Computed values

## bare (0001)-oriented α-Al2O3 substrate, ordered monolayer of the thiol C11H25NS (R-SH → RS* + H*, R = 11-aminoundecyl, H* on a surface anion), 3.41 molecules per nm², 2 per cell
BEEF-vdW on rev-vdW-DF2 geometries results
remark: not checked against measurements
monolayer formation energy per molecule from the uncoated substrate and the vapor (negative values favorable): -1.98 eV